First-principles data

crystal  system  method  remark  ground-state IAO charge of N [e]
amorphous HfO2/amorphous InGaZn4O7 heterostructure  added N atom (bonded to 1 N at 1.51 Å, 1 Ga at 1.86 Å, 1 Zn at 1.99 Å and 1 Hf at 2.09 Å; 0.5 Å into the amorphous InGaZn4O7 from the interface) at an O vacancy with 2 N in place of 2 O beside it (charge +2; 0.8 Å into the amorphous InGaZn4O7 from the interface) in a stack  HSE  one small model of the interface; includes a wider rearrangement of the stack; atoms move off their sites  -0.79
amorphous Al2O3/amorphous InGaZn4O7 heterostructure  added N atom (bonded to 2 Al at 1.84 to 1.94 Å, 1 Ga at 1.97 Å and 1 Zn at 2.00 Å; 1.2 Å into the amorphous Al2O3 from the interface) at an O vacancy with 2 N in place of 2 O beside it (charge +3; spin moment 1 μB; 1.3 Å into the amorphous Al2O3 from the interface) in a stack  HSE  one small model of the interface; includes a wider rearrangement of the stack; atoms move off their sites  -1.15
Si3N4 on Si(001)  N atom (bonded to 3 Si at 1.70 to 1.73 Å; 3.8 Å into the amorphous Si3N4 from the interface) in a stack  HSE  one small model of the interface  -1.15
Si3N4 on the polar faces of Al0.25Ga0.75N  N atom (bonded to 3 Si at 1.74 to 1.82 Å; 1.8 Å from the defect's centre; 1.8 Å into the amorphous Si3N4 from the interface at the N face (000-1) of Al0.25Ga0.75N) at a Si dangling bond (backed by three N) (charge 0; spin moment 1 μB; 1.0 Å into the amorphous Si3N4 from the interface at the N face (000-1) of Al0.25Ga0.75N) in a stack  HSE  one small model of the interface  -1.07
4H-SiC/SiO2 heterostructure formed on the polar faces  added N atom (bonded to 3 Si at 1.78 to 1.79 Å; 4.0 Å into the 4H-SiC from the interface at the Si face (0001) of 4H-SiC) at a C vacancy with 3 N in place of 3 Si beside it (charge +2; spin moment 1 μB; 3.7 Å into the 4H-SiC from the interface at the Si face (0001) of 4H-SiC) in a stack  HSE  one small model of the interface; includes a wider rearrangement of the stack; atoms move off their sites  -1.01
SiO2/Si3N4  N atom (bonded to 3 Si at 1.70 to 1.71 Å; 3.3 Å from the defect's centre; 5.6 Å into the amorphous Si3N4 from the interface) at a Si dangling bond (backed by three N) (charge -1; 6.9 Å into the amorphous Si3N4 from the interface) in a stack  HSE  one small model of the interface  -1.09
Si3N4 on the polar faces of GaN  N atom (bonded to 2 Si at 1.61 to 1.64 Å with an angle of 142°; 2.7 Å from the defect's centre; 3.5 Å into the amorphous Si3N4 from the interface at the Ga face (0001) of GaN) at an N vacancy (charge 0; spin moment 1 μB; 5.1 Å into the amorphous Si3N4 from the interface at the Ga face (0001) of GaN) in a stack  HSE  one small model of the interface; includes a wider rearrangement of the stack; atoms move off their sites  -1.18
commensurately strained Al0.25Ga0.75N on (0001) GaN  N atom (bonded to 1 Al at 1.91 Å and 3 Ga at 1.95 to 1.96 Å; 3.9 Å from the defect's centre; 3.5 Å into the Al0.25Ga0.75N from the interface at the Ga face (0001) of GaN) at interstitial H (charge -1; 2.3 Å into the Al0.25Ga0.75N from the interface at the Ga face (0001) of GaN) in a stack  HSE  one small model of the interface; the alloy is an ordered stand-in  -0.91
polar-oriented GaN with SiO2 overlayers  N atom (bonded to 3 Ga at 1.92 Å; 0.0 Å from the defect's centre; 1.0 Å into the GaN from the interface at the N face (000-1) of GaN) at an N dangling bond (backed by three Ga) (charge 0; spin moment 1 μB; 1.0 Å into the GaN from the interface at the N face (000-1) of GaN) in a stack  HSE  one small model of the interface  -0.57
(001)Si/Si4O5N2 structure  N atom (bonded to 2 Si at 1.63 Å with an angle of 116°; 0.0 Å from the defect's centre; 3.8 Å into the amorphous Si4O5N2 from the interface) at an N dangling bond (backed by two Si) (charge -1; 3.8 Å into the amorphous Si4O5N2 from the interface) in a stack  HSE  one small model of the interface  -1.20
amorphous Al2O3/amorphous InGaZnO4 heterostructure  added N atom (bonded to 1 Al at 1.83 Å, 1 Ga at 1.95 Å and 1 In at 2.18 Å; 0.6 Å into the amorphous InGaZnO4 from the interface) at an O vacancy with added N (charge 0; spin moment 1 μB; 0.6 Å into the amorphous InGaZnO4 from the interface) in a stack  HSE  one small model of the interface  -0.70
model 2 of the amorphous SiO2/amorphous InGaZnO4 heterostructure  added N atom (bonded to 1 H at 1.01 Å and 2 Si at 1.69 to 1.70 Å; 5.9 Å into the amorphous SiO2 from the interface) at an O vacancy with added NH (charge 0; 6.3 Å into the amorphous SiO2 from the interface) in a stack  HSE  one small model of the interface  -1.10